First-principles data

Q: What does DFT (r2SCAN) give for Mn at the Σ13 (510)[001] symmetric tilt grain boundary in bcc Mo (area per solute atom of 0.76 nm²) (remark: not checked against measurements)?
A: The segregation energy to the free surface, referenced to a substitutional solute in bulk Mo, without solute migration to another surface site after cleavage (negative favours segregation) is -1.20 eV.